DFT results

Task: estimate the r²SCAN+rVV10 result for C12H13CdNO6S2 in P2_1, no. 4.
Answer: B<sub>0</sub> 15 GPa

Q: What does r²SCAN give for hexagonal Ir-Pd-Zn-Ga compound IrPd<sub>2</sub>Zn<sub>3</sub>Ga<sub>3</sub> in P-62m, No. 189?
A: The B<sub>0</sub> is 136 GPa.

Task: estimate the r²SCAN result for monoclinic yttrium scandium zirconium sulfide YSc<sub>2</sub>ZrS<sub>4</sub> in P2/m, No. 10.
Answer: B<sub>0</sub> 112 GPa

Q: What does r²SCAN+rVV10 give for rhombohedral Y<sub>4</sub>PSe<sub>2</sub> in R-3m, No. 166?
A: The B<sub>0</sub> is 74 GPa.